Computed values

Compound & Symmetry & Theory & Bulk modulus [GPa] \\
\hline
Hf4ZrN5 & I4/m & r2SCAN meta-GGA & 278 \\
LaZn₃Si & I4mm, no. 107 & r2SCAN meta-GGA & 85 \\
SnSbTe₃ & R3̄, no. 148 & r2SCAN+rVV10 & 25 \\
YZr₂N₃ & P3̄m1, no. 164 & r2SCAN meta-GGA & 231 \\